Calculated properties

Calculations on aqueous-phase [La(HO₂)(H₂O)₇]2+ (distorted capped square antiprismatic, singlet, ligand bound by 1 O and 1 OH, protonated at coordinated O; ligand, in any protonation state: peroxide) with ωB97M-V/SMD//B3LYP-D4 with no outer waters yield a HOMO level of -9.506 eV, an E(LUMO) (may correspond to a diffuse state) of 0.287 eV, a Gibbs energy of solvation in a continuum solvent of -959.5 kJ/mol and a magnitude of the dipole moment with the center of mass as origin of 10.71 D.
Calculations on an O atom (neighbours Ga at 1.83 Å (which has 4 O), In at 2.11 Å (6 O), In at 2.18 Å (6 O), In at 2.27 Å (6 O)) in InGaZnO₄ with an amorphous structure (defect-free, melt-quenched sample 5) with LAK ΔSCF on r2SCAN geometries (remark: not checked against measurements; a learned potential made the glass) yield an O 1s core-level binding energy shift relative to the O average in the defect-free film of 0.25 eV.
With r2SCAN+rVV10, we obtain for the reaction P (adatom) + Ge (top layer) → P (top layer) + Ge (adatom) (incorporation of an adatom) on bare Ge(001)-2×1 surface (2.56 nm² simulation cell) (remark: not checked against measurements) an energy of incorporation, negative when favorable of -0.26 eV.
Calculations on the aqueous cleavage of the Si-N bond of Si(NH2)2(OH)-NHSiH3 (a cluster model of silicon nitride) by water (helped by H3PO4) (3 further explicit waters, etchant at 1 mol/L, associative path) with ωB97M-V/SMD//B3LYP-D4 (remark: this method missed its lab check; probably overstates the barrier, as another protonated group would leave first; ωB97M-V's Si-N barriers are far below those from measured etch rates) yield an in vacuo electronic energy contribution to the free energy of activation at 25 °C of 218.9 kJ/mol, a continuum solvation term of the activation Gibbs energy ΔG‡ at 25 °C of -182.3 kJ/mol, a ZPE correction to the activation free energy at 25 °C of 5.3 kJ/mol, a thermal enthalpy part of the Gibbs energy barrier at 25 °C of -5.1 kJ/mol and a −TΔ‡S (25 °C) of 10.8 kJ/mol.
Calculations on 1-hexene adsorbed on amorphous Si3N4 with 4.3 NH2 and 4.3 NH per nm² (1.16 nm² cell, gas at 10 Pa) with transition-state theory on HSE06-D3(BJ)//r2SCAN+rVV10 (remark: not checked against measurements; one patch of a glass that a learned potential made; the slab has a lower form) yield a base-10 logarithm of the equilibrium fractional coverage of the intact adsorbate at 250 °C, without reactions of -5.8.
With HSE06-D3(BJ)//r2SCAN+rVV10, we obtain for the reaction Zr(C2H5)4* → Zr vacancy + Zr(C2H5)4(g) at a top Zr atom (originally bonded to already come out onto the surface, 6.4 Å from its site, and has 6 F) on fluorinated (1̄11) surface of monoclinic ZrO₂ with 18.0 F atoms per nm² (1.33 nm² supercell with the surface rebuilt) (remark: not checked against measurements; includes a rearrangement of the surface; the surface has many rebuilt forms, and lower ones may exist; the surface is metastable, as it has a lower form) a ΔE_des of the etch product of 2.32 eV.
With LAK on r2SCAN geometries, we obtain for an O atom (bonded to 1 In, 2 Ga and 1 Zn; 3.50 Å from the defect) at interstitial H (charge -1; as a hydroxyl; nearest metals Ga at 2.4 Å, In at 2.8 Å, In at 2.9 Å, In at 3.1 Å and Ga at 3.1 Å) in a-In–Ga–Zn–O with cation ratio In:Ga:Zn = 3:2:1 (remark: such values missed their lab check; a learned potential made the glass; metals trap two of the electrons, and in HSE06 such forms are almost never as stable as charge +1; includes a lasting rearrangement of the glass) an electric quadrupole coupling constant C_Q of the O-17 nucleus of -2.29 MHz.
With r2SCAN, we obtain for a Co substitutional (Co_Al) in aluminum (Al) (remark: the same calculation in PBEsol missed its lab check) an elastic dipole P, with Pij = P δij (positive for expansion of the host) of -6.4 eV.